[PBEsol on HSE06 geometries] 4H-SiC [P63mc], B on C's site, 4H polytype, charge +1, spin 1, on the quasi-cubic site of C, about Cs symmetry, nucleus: C with 4 Si at 1.88 to 1.90 Å, 3.09 Å from the atom with the most spin, mean of 4 alike (remark: the ground state is unsure): A_iso(¹³C) = 3.22 MHz, dipolar ¹³C hyperfine coupling constant T (A∥ = a_iso + 2T) = 2.71 MHz, Voronoi spin population of the atom = 0.066 electrons
[r²SCAN on HSE06 geometries] C [Fd-3m], F on C's site, charge -1, spin 1, about C3v symmetry, nucleus: C with 4 C at 1.48 to 1.56 Å, 1.48 Å from the atom with the most spin, mean of 6 alike (remark: in a test radical the isotropic part was over 25% off the all-electron value): A_iso(¹³C) = -10.2 MHz, dipolar ¹³C hyperfine coupling constant T (A∥ = a_iso + 2T) = 0.70 MHz